{"compound": "reaction NiCp(NO)* → Ni(cyclo[CCHCHCHCH])(NO)* + H* on Al/Ni-terminated NiAl(110) precovered with 2.1 CH3CH(CH2)CH3 per nm²", "system": "0.94 nm² cell", "method": "harmonic transition-state theory on r2SCAN+rVV10//rev-vdW-DF2", "remark": "the same calculation in rev-vdW-DF2 missed its lab check on clean surfaces' barriers; may be too fast, as any rise to the separated fragments isn't counted", "log10 k_fwd (s⁻¹) at 200 °C": -4.0, "log10 k_fwd (s⁻¹) at 300 °C": -1.0, "log10 k_fwd (s⁻¹) at 400 °C": 1.1, "log10 of the reactive sticking probability at 300 °C, assuming no blocking by the layer": 0.0}
{"compound": "elementary step CHC(O)CHCC* + O* → CCCHC(C)O* + OH* on Rh(100)", "method": "harmonic transition-state theory on r2SCAN+rVV10//rev-vdW-DF2", "remark": "the same calculation in rev-vdW-DF2 missed its lab check on barriers", "lg(k_f/s⁻¹) at 200 °C, site-normalised, unit coverages": 3.4, "lg(k_f/s⁻¹) at 300 °C, site-normalised, unit coverages": 5.1, "lg(k_f/s⁻¹) at 400 °C, site-normalised, unit coverages": 6.4, "log10 of the reverse reaction rate per site in s⁻¹ at unit coverages and 300 °C": 4.5}
{"compound": "CHCNH₂* → CHCNH* + H* on θ-CuAl₂(101) (Al/Cu-terminated)", "method": "harmonic transition-state theory on optB88-vdW//rev-vdW-DF2", "remark": "the same calculation in rev-vdW-DF2 missed its lab check on barriers; the surface itself rearranges", "log10 k_fwd (s⁻¹) at 200 °C": -0.9, "log10 k_fwd (s⁻¹) at 300 °C": 1.4, "log10 k_fwd (s⁻¹) at 400 °C": 3.0, "log10 of the reverse reaction rate per site in s⁻¹ at unit coverages and 300 °C": 2.6, "log₁₀ of the surface reaction probability per collision from the gas phase at 300 °C": 0.0}
{"compound": "surface step SiCl₃* → SiCl₂* + Cl* on the Ni termination of δ-Ni₂Si(100) (cell axes b < a < c) covered beforehand with 5.7 SiCl per nm²", "system": "1.05 nm² cell", "method": "harmonic transition-state theory on r2SCAN+rVV10//rev-vdW-DF2", "remark": "the same calculation in rev-vdW-DF2 missed its lab check on clean surfaces' barriers; the layer rearranges into a higher form than its reference, and a lower one may exist", "log10 k_fwd (s⁻¹) at 200 °C": 11.0, "log10 k_fwd (s⁻¹) at 300 °C": 11.3, "log10 k_fwd (s⁻¹) at 400 °C": 11.5, "log10 of the reverse reaction rate per site in s⁻¹ at unit coverages and 300 °C": 8.3}
{"compound": "Ru(C2H5)Cp(CO)2* → Ru(C2H4)Cp(CO)2* + H* on Ru(10-15) precovered with 8.9 NH per nm²", "system": "1.69 nm² cell", "method": "harmonic transition-state theory on rev-vdW-DF2", "remark": "this method missed its lab check on clean surfaces' barriers; may be too fast, as any rise to the separated fragments isn't counted", "log10 k_fwd (s⁻¹) at 200 °C": 5.6, "log10 k_fwd (s⁻¹) at 300 °C": 6.8, "log10 k_fwd (s⁻¹) at 400 °C": 7.6, "log10 of the reactive sticking probability at 300 °C, assuming no blocking by the layer": -0.1}
{"compound": "the reaction Hf(CH3O)(MeCp)(CH3)* → Hf(CH3O)(CH3)* + (MeCp)* on Si-terminated HfSi(210) (axes b < c < a)", "method": "harmonic transition-state theory on r2SCAN+rVV10//rev-vdW-DF2", "remark": "the same calculation in rev-vdW-DF2 missed its lab check on barriers; the barrier may be too low, as DFT didn't follow the whole path; a much lower path may exist", "log10 k_fwd (s⁻¹) at 200 °C": -9.0, "log10 k_fwd (s⁻¹) at 300 °C": -5.1, "log10 k_fwd (s⁻¹) at 400 °C": -2.3, "log10 of the reverse reaction rate per site in s⁻¹ at unit coverages and 300 °C": 5.2}
{"compound": "reaction MoH2Cp2* + H* → MoH2(Cp)* + CpH* on Mo(321) precovered with 10.8 H per nm²", "system": "1.67 nm² cell", "method": "harmonic transition-state theory on optB88-vdW//rev-vdW-DF2", "remark": "the same calculation in rev-vdW-DF2 missed its lab check on clean surfaces' barriers; an adsorbate's ring lies on the surface, and has nearly left its metal; a lower path, on which other bonds change too, may exist; only an estimate, as no saddle converged; may be too fast, as any rise to the separated fragments isn't counted", "lg(k_f/s⁻¹) at 200 °C, site-normalised, unit coverages": -6.1, "lg(k_f/s⁻¹) at 300 °C, site-normalised, unit coverages": -2.7, "lg(k_f/s⁻¹) at 400 °C, site-normalised, unit coverages": -0.2}
{"compound": "reaction Ir(MeCp)(cod)* + O* → Ir(cyclo[CCH2CH2CHCHCH2CH2CH])(MeCp)* + OH* on Ir(111) precovered with 5.0 O per nm²", "system": "1.61 nm² cell, cod: 1,5-cyclooctadiene", "method": "harmonic transition-state theory on RPBE//rev-vdW-DF2", "remark": "may be too fast, as any rise to the separated fragments isn't counted", "lg(k_f/s⁻¹) at 200 °C, site-normalised, unit coverages": -2.9, "lg(k_f/s⁻¹) at 300 °C, site-normalised, unit coverages": -0.1, "lg(k_f/s⁻¹) at 400 °C, site-normalised, unit coverages": 1.9}
{"compound": "CH₃CH(CH₃)NCH₂(ads) → CH₃CH(CH₃)NCH(ads) + H(ads) on NiSi(010) (Ni/Si termination, b < a < c)", "method": "harmonic transition-state theory on optB88-vdW//rev-vdW-DF2", "remark": "the same calculation in rev-vdW-DF2 missed its lab check on barriers", "log10 k_fwd (s⁻¹) at 200 °C": 3.6, "log10 k_fwd (s⁻¹) at 300 °C": 5.3, "log10 k_fwd (s⁻¹) at 400 °C": 6.5, "log10 of the reverse reaction rate per site in s⁻¹ at unit coverages and 300 °C": 5.9, "log₁₀ of the surface reaction probability per collision from the gas phase at 300 °C": 0.0}
{"compound": "Al* + NiCl₂* → NiCl* + AlCl* on Al-terminated Ni₂Al₃(10-11)", "method": "harmonic transition-state theory on r2SCAN+rVV10//rev-vdW-DF2", "remark": "the same calculation in rev-vdW-DF2 missed its lab check on barriers; the saddle is only one stage's, and another may be higher; DFT didn't follow the whole path", "lg(k_f/s⁻¹) at 200 °C, site-normalised, unit coverages": 2.8, "lg(k_f/s⁻¹) at 300 °C, site-normalised, unit coverages": 4.5, "lg(k_f/s⁻¹) at 400 °C, site-normalised, unit coverages": 5.8, "log10 of the reverse reaction rate per site in s⁻¹ at unit coverages and 300 °C": 5.8}
{"compound": "the reaction CoCl2* → CoCl* + Cl* on Co/Si-terminated CoSi(100) precovered with 20.5 Co per nm²", "system": "1.17 nm² cell", "method": "harmonic transition-state theory on rev-vdW-DF2", "remark": "this method missed its lab check on clean surfaces' barriers; it may split as it lands", "log10 k_fwd (s⁻¹) at 200 °C": 11.6, "log10 k_fwd (s⁻¹) at 300 °C": 11.8, "log10 k_fwd (s⁻¹) at 400 °C": 11.9}
{"compound": "reaction SiO* → O* + Si* on Si-terminated Mo3Si(110) precovered with 17.7 Si per nm²", "system": "1.35 nm² cell", "method": "harmonic transition-state theory on RPBE//rev-vdW-DF2", "remark": "the surface itself rearranges; the barrier may be too high, as the path starts above the reactants' lowest state; the search may have missed a lower arrangement of the layer", "log10 k_fwd (s⁻¹) at 200 °C": 1.7, "log10 k_fwd (s⁻¹) at 300 °C": 3.7, "log10 k_fwd (s⁻¹) at 400 °C": 5.0, "log10 of the reverse reaction rate per site in s⁻¹ at unit coverages and 300 °C": 1.8}